Within r2SCAN, CrFeCoSi (F-43m) (remark: doubtful) is found to have a density of states within about 0.2 eV of the Fermi energy of 0.454 states/eV per atom, a mean magnitude of the group velocity on the Fermi surface of 2.401 10⁵ m/s, a spin polarization near the Fermi level of 87.48 % and a maximum local spin moment of 2.860 Bohr magnetons. Pd2Ni2GeSi3 (Pm, #6) was studied in LDA, where its density of states within about 0.2 eV of the Fermi energy equals 0.342 states/eV per atom. ZrSiCSn (Pmn2_1, #31) was studied in LDA, where its density of states within about 0.2 eV of the Fermi energy equals 0.568 states/eV per atom. WMo (Cmmm, #65) was studied in PBE, where its density of states within about 0.2 eV of the Fermi energy equals 0.545 states/eV per atom and its mean magnitude of the group velocity on the Fermi surface equals 7.569 10⁵ m/s. SnSi2 (Imma, #74) was studied in WC, where its density of states within about 0.2 eV of the Fermi energy equals 0.134 states/eV per atom. fluorite-type Al2Cu (Fm-3m, #225) (pressure: 5 GPa) was studied in r2SCAN, where its density of states within about 0.2 eV of the Fermi energy equals 0.264 states/eV per atom and its mean magnitude of the group velocity on the Fermi surface equals 11.92 10⁵ m/s. Within LDA, Co3NiCu3Zn (P-6m2, #187) is found to have a density of states within about 0.2 eV of the Fermi energy of 0.765 states/eV per atom, a spin polarization near the Fermi level of -53.26 % and a maximum local spin moment of 1.510 Bohr magnetons. ferric oxide (R-3c, #167) (biaxial ε∥ = -3%, (0001) plane) was studied in revPBE, where its density of states within about 0.2 eV of the Fermi energy equals 0.774 states/eV per atom, its spin polarization near the Fermi level equals -98.27 % and its maximum local spin moment equals 0.867 Bohr magnetons. As measured, unstrained Fe2O3 (α, R-3c) has an ordered moment of 4.9 μB (for Fe, 4.2 K). Nb2W2Mo (C2/m, #12) (biaxially strained by -3% in the (001) plane, cell otherwise fixed) was studied in PBE, where its density of states within about 0.2 eV of the Fermi energy equals 0.489 states/eV per atom. Within revPBE, TaNbP2 (P-6m2, #187) (biaxial ε∥ = +1.5%, (0001) plane) (remark: doubtful) is found to have a density of states within about 0.2 eV of the Fermi energy of 0.197 states/eV per atom. CuBiS2 (P3m1, #156) was studied in rSCAN, where its density of states within about 0.2 eV of the Fermi energy equals 0.535 states/eV per atom and its mean magnitude of the group velocity on the Fermi surface equals 3.875 10⁵ m/s. Within PBE, HfNb4C2N3 (R3m, #160) (pressure: 4 GPa) is found to have a density of states within about 0.2 eV of the Fermi energy of 0.318 states/eV per atom.